First-principles data

MgGa2S4 (space group I-4) by r²SCAN → strongest Raman line 213 cm-1, strongest Raman line percent of area 59, strongest Raman line efficiency 780 ×10⁻⁹ per cm per sr, total Raman efficiency 1300 ×10⁻⁹ per cm per sr, mean electronic permittivity 4.83
Rb2SnSbH (space group P2_1/m, #11), temp. 300 K by r2SCAN+rVV10 → lattice thermal conductivity 1.0 W/(m K), isotopically pure lattice thermal conductivity 1.0 W/(m K), lattice thermal conductivity in 100 nm grains 0.83 W/(m K), lattice thermal diffusivity 0.98 mm²/s, isochoric heat capacity 1.04 MJ/(m³ K), heat capacity weighted anharmonic linewidth percent of frequency 4.8
Sr2NbO3N (space group Cmcm, #63), hole transport by HSE06 + SOC → Seebeck coefficient at 900 K (doping 1e+18 per cm³) 625 μV/K, Seebeck coefficient at 900 K (doping 1e+19 per cm³) 427 μV/K, Seebeck coefficient at 900 K (doping 1e+20 per cm³) 230 μV/K, Seebeck coefficient at 900 K (doping 1e+21 per cm³) 62 μV/K
Pb4Zr3TiO12 (space group P1) by r²SCAN → energy above hull 35 meV/atom, cohesive energy 6.02 eV/atom, density 7.92 g/cm³, formation energy with spin-orbit coupling -2.597 eV/atom
wurtzite GaSb, electrons as charge carriers by HSE06 + SOC → Seebeck coefficient at 300 K (doping 1e+18 per cm³) -290 μV/K, Seebeck coefficient at 300 K (doping 1e+19 per cm³) -113 μV/K, Seebeck coefficient at 300 K (doping 1e+20 per cm³) -76 μV/K
chalcopyrite GaAlAs2 (space group I-42d, #122) by r²SCAN (remark: signs depend on the cell's orientation) → piezoelectric strain coefficient (d14) -2.5 pC/N, piezoelectric strain coefficient (d36) -2.6 pC/N
AgMg2AlTe4 (space group I-42m, #121) by r2SCAN+rVV10 → percent change of axes for 1 percent of volume (a) 0.33, percent change of axes for 1 percent of volume (c) 0.34
BaGa2Se4 (space group Cccm, #66), electrons as charge carriers by HSE06 + SOC → Seebeck coefficient at 900 K (doping 1e+18 per cm³) -522 μV/K, Seebeck coefficient at 900 K (doping 1e+19 per cm³) -327 μV/K, Seebeck coefficient at 900 K (doping 1e+20 per cm³) -159 μV/K